Within HSE06 hybrid DFT, O vacancy with added Se near the amorphous SiO2/amorphous InGaZnO4 interface (model 2) (1.2 Å into the amorphous InGaZnO4 from interface 1) (remark: one site in one model; the defect moves or rebonds away from this site; a nearby site is lower; a lower structure may be missing; its depth differs with its charge; not checked against measurements) is found to have an energy released on binding a free Se atom, with the defect in charge state +2 both before and after of 1.30 eV, a detachment energy of selenium as a free atom when the Fermi level lies at the valence band edge of amorphous InGaZnO4 of 1.30 eV and an energy released on binding a free Se atom, with the Fermi level at mid-gap of amorphous InGaZnO4 of 1.30 eV.

Interstitial P in cristobalite-like GeSe2 (I-42d) was studied in HSE06 hybrid DFT (remark: a lower state may be missing; this method missed its lab check on levels), where its ZPL position for electron capture by a center of charge 0 equals 1.35 eV, its lattice relaxation energy for electron capture by the 0 charge state equals 0.68 eV, its mean phonon energy of the q → q − 1 electron-capture transition with q = 0 equals 12 meV, its Huang–Rhys factor S (lower bound, electron capture, q = 0) equals 59.1, its classical nonradiative multiphonon (NMP) barrier for electron capture in charge state 0 equals 0.16 eV and its emission peak energy for radiative electron capture in charge state 0 equals 0.67 eV.

a single Ni adatom on θ-TaN(0001), with a full layer of NH in the places of the next N (unreacted with the surface) was studied in r²SCAN+rVV10 (remark: this method missed its lab check; the program warned about an electronic state; the slab's magnetism may be an artefact; an idealized termination), where its single-atom adsorption strength relative to the gas-phase atom (higher = more strongly bound) equals 2.65 eV.

Within LC-ωPBE-D3(BJ)/SMD//B3LYP-D4 with no outer waters, [Cr(NH3)(H2O)5]³⁺(aq) + NH3(aq) ⇌ [Cr(NH3)2(H2O)4]³⁺(aq) + H2O (remark: the same calculation in ωB97M-V/SMD missed its lab check; the method's mean absolute error on like measurements is 8.8 log units) is found to have a log stability constant (log₁₀ K) at 25 °C of 8.3.

Aniline adsorbed on bare RuO2(110) (1.18 nm² cell) was studied in transition-state theory on r²SCAN+rVV10 (remark: r2SCAN+rVV10's magnetism here may be an artefact), where its Arrhenius activation energy of molecular desorption at 250 °C equals 2.37 eV, its log10 of the prefactor of molecular desorption in s⁻¹ at 250 °C equals 18.6, its log10 of the rate coefficient for molecular desorption in s⁻¹ at 150 °C equals -9.6, its log10 of the rate coefficient for molecular desorption in s⁻¹ at 250 °C equals -4.2, its log10 of the rate coefficient for molecular desorption in s⁻¹ at 350 °C equals -0.6 and its log10 of the rate coefficient for molecular desorption in s⁻¹ at 450 °C equals 2.1.

Interstitial O in BN (F-43m) (neutral, 1e20 defects/cm³) was studied in r²SCAN + T-matrix and Boltzmann transport (remark: this method missed its lab check), where its phonon thermal conductivity at 200 K equals 746 W/mK, its phonon thermal conductivity at 400 K equals 343 W/mK and its phonon thermal conductivity at 600 K equals 277 W/mK.

A Zr atom (bonded to 7 O at 2.04 to 2.79 Å; 3.7 Å into the amorphous Hf0.5Zr0.5O2 from the interface) in a stack of amorphous SiO2 capped with amorphous Hf0.5Zr0.5O2 was studied in HSE06 ΔSCF (remark: atoms' shifts narrowly missed their lab check; one small model of the interface), where its Zr 3d binding energy shift relative to the average inside the amorphous Hf0.5Zr0.5O2 equals 0.40 eV.

an isolated neutral Ar–Os atom pair (lowest electronic state found, head-on collision, by centre-of-mass energy) was studied in scalar-relativistic ωB97M-V (remark: not checked against measurements), where its distance of closest approach at 300 eV equals 0.841 Å, its distance of closest approach at 1000 eV equals 0.605 Å and its distance of closest approach at 3000 eV equals 0.4278 Å.

Within PBE0-D3(BJ), the gas-phase reaction AlF3 → AlF2 + F (remark: not checked against measurements) is found to have a bond dissociation enthalpy, ΔH_298 of 616.8 kJ mol⁻¹ and a reaction entropy change at 298 K, 1 bar of 147 J/(mol K).

An In atom (bonded to 5 O and 1 H; to 5 O without the defect; 1.97 Å from the defect) at interstitial H (charge -1; as H on metal; nearest metals In at 1.9 Å, In at 2.0 Å, Zn at 3.3 Å, Zn at 3.3 Å and Ga at 3.3 Å) in amorphous InGaZnO4 was studied in r2SCAN meta-GGA (remark: such values missed their lab check, which had only other elements; a learned potential made the glass; usually not the lowest form at this charge), where its C_Q(¹¹⁵In) equals 195 MHz and its η_Q equals 0.22.

Within r²SCAN+rVV10, acetylacetone (enol) adsorbed on amorphous Si3N4 with 4.3 NH2 and 4.3 NH per nm² (coverage 0.86 per nm², intact) (remark: not checked against measurements; one small patch, and a learned potential made the glass; the surface is metastable, as it has a lower form) is found to have an adsorption energy (negative if bound) of -0.70 eV.

2H-MoTe2 (P63/mmc) doped on the Mo site to Ta/(Ta + Mo) = 12.5% (1.6×10²¹ cm⁻³) (bulk layered crystal, periodic array of neutral dopants, at the undoped r2SCAN+rVV10 lattice, no spin-orbit coupling) was studied in TASK on r²SCAN+rVV10 geometries (remark: the same calculation in HSE06 missed its lab check), where its optical effective mass along c of the undoped host in the rigid-band approximation at the same hole concentration equals 2.56 m₀ and its rigid-band in-plane (⊥ c) optical effective mass of the undoped host at the same hole density equals 1.01 m₀.